Calculated properties

Q: What does LDA give for a (001)-oriented AsRhSr surface in P2_13 (d_slab = 6.5 Å)?
A: The N(E) within ~0.2 eV of EF is 0.617 states/eV per atom.

Q: What does PBEsol give for AlGaO8Sb2 in Cm?
A: The theoretical E_gap is 1.69 eV.

Q: What does PBEsol give for a Be_Si center in B20 NiSi in P2_13 (12.5% Be substitution)?
A: The N(E) within ~0.4 eV of EF is 0.289 states/eV per atom.

Q: What does PET-MAD-S 1.6 (machine-learned potential) give for a (10-11)-oriented hexagonal diamond Si surface in P6_3/mmc (hydrogen-terminated film, 4.4 Å thick)?
A: The γ (relative to bulk and molecular H2) is 0.384 J m-2.

Q: What does SevenNet-0 (machine-learned potential) give for CaSbSc in I4/mmm?
A: The lowest optical-branch frequency at the BZ center (negative for an imaginary mode) is 69.72 cm^-1.

Task: estimate the TM result for a (110)-oriented half-Heusler HfRuSb surface (d_slab = 17.7 Å) (remark: doubtful: it includes the strain energy of another functional's geometry).
Answer: surface formation energy 1.77 J m-2

Q: What does HSE06 give for a film, in (110) orientation, of BaS3V (~11 Å thick, outermost S replaced by Te) (remark: doubtful)?
A: The IP is 4.70 eV.

Task: estimate the rVV10 result for F2NiS6 in C2/m (remark: not the ground state).
Answer: enthalpy of formation -0.56 eV atom⁻¹

Q: What does r2SCAN give for Ta3Pt in Pm-3n?
A: The arithmetic mean of the Voigt and Reuss shear moduli is 107.2 GPa, the modulus of elasticity (Hill average) is 280.0 GPa, the C11 is 462.1 GPa, the C12 is 130.1 GPa, the C44 is 79.40 GPa and the VRH Poisson's ratio is 0.306.

Task: estimate the r2SCAN result for a Mn_Sb center in permingeatite (Cu3SbSe4) (1/4 substitution).
Answer: N(E) within ~0.4 eV of EF 0.435 states/eV per atom, spin polarisation near the Fermi level 9.90 %, total magnetization of the cell 3.291 Bohr magnetons and maximum site-projected spin moment 4.067 Bohr magnetons

Task: estimate the SCAN+rVV10 result for a (11-20)-oriented AsB3P2 surface in P3m1 (d_slab = 8.1 Å).
Answer: theoretical E_gap 0.78 eV

Task: estimate the HSE06 result for a neutral Te vacancy (site 4 of 4) in Pb8Se3Te5 in P-4m2 (32-atom cell).
Answer: theoretical energy gap between occupied and unoccupied states 0.000 eV

Q: What does PBEsol give for a (100)-oriented GaInTe3 surface in C2 (d_slab = 6.4 Å)?
A: The IP is 5.23 eV.

Task: estimate the PBEsol result for C4Ge4PbSi6Sn in Amm2.
Answer: V/N 16.6 Å^3/atom

Task: estimate the rev-vdW-DF2 result for a 2D sheet of 2H-Te2W (thickness of 3 layers).
Answer: electron affinity 3.92 eV

Task: estimate the r2SCAN result for Cl6LuNa3 in R-3.
Answer: theoretical largest Eg near the Fermi energy 6.240 eV and theoretical energy gap between occupied and unoccupied states 6.240 eV

Task: estimate the PBEsol result for a (110)-oriented IrYb surface in Pm-3m (d_slab = 11.6 Å).
Answer: surface formation energy 1.54 J m-2

Q: What does HSE06 give for Y3NiZn2Al3 in P-62m (remark: doubtful: it includes the strain energy of another functional's geometry)?
A: The enthalpy of formation is -0.59 eV atom⁻¹.

Q: What does r2SCAN give for a (010)-oriented CoSc2Si2 surface in C2/m (d_slab = 3.9 Å)?
A: The theoretical E_gap is 0.00 eV.

Q: What does PET-OMat-S (machine-learned potential) give for AgInMgS3 in Cm?
A: The Debye temperature (elastic) is 233.6 K.

Task: estimate the PBEsol result for AuSiV6 in Pm-3.
Answer: N(E) within ~0.4 eV of EF 1.303 states/eV per atom, spin polarisation near the Fermi level -1.34 % and maximum site-projected spin moment 0.148 Bohr magnetons

Task: estimate the LDA result for a Cd_Sn center in Ag6SbSn in P4/mmm (1/4 substitution) (remark: doubtful: it includes the strain energy of another functional's geometry).
Answer: ΔE_sub -0.15 eV

Task: estimate the PBEsol result for BiO6ScSr2 in R-3.
Answer: electron effective mass m* 0.64 mₑ

Task: estimate the r2SCAN result for Gd substituting for Y in Y2Fe3Si in P63/mmc (1 in 12) (remark: doubtful).
Answer: ΔE_sub 0.51 eV

Task: estimate the r2SCAN result for Co5IrTi2V4 in Imm2.
Answer: theoretical E_gap 0.00 eV

Q: What does BLYP give for Tl substituting for Ga in La4Ga2Al in R-3m (1 in 8) (remark: doubtful: it includes the strain energy of another functional's geometry)?
A: The ΔE_sub is 0.48 eV.

Q: What does r2SCAN+SOC give for Ti2NbSn in P42/mmc?
A: The N(E) within ~0.4 eV of EF is 1.319 states/eV per atom.

Q: What does MS-B86bl give for Se substituting for As (site 1 of 5) in As5Te7I in P1 (1 in 10) (remark: doubtful: it includes the strain energy of another functional's geometry)?
A: The ΔE_sub is 0.66 eV.

Q: What does BEEF-vdW give for Zr3TiV6Ir2 in R3m?
A: The V/N is 16.3 Å^3/atom.

Q: What does PET-OMat-S (machine-learned potential) give for an Al_Ni center (site 5 of 5) in Fe3Mn4Ni5 in Cm (1/15 substitution) (remark: not the ground state)?
A: The ΔE_sub is -0.86 eV.

Task: estimate the PBEsol result for Ba3S7Ti2 in I4/mmm.
Answer: theoretical energy gap between occupied and unoccupied states 0.000 eV

Q: What does PBEsol give for a (010)-oriented O2Sc surface in C2/m (d_slab = 6.7 Å)?
A: The IP is 4.75 eV.